Simulation summary

compound; space group; system; method; ionisation energy by DD-RSH-CAM [eV]; electron affinity by DD-RSH-CAM [eV]
BaSF; C2/m; (111) surface; DD-RSH-CAM, as a correction to r²SCAN; 5.60; 0.69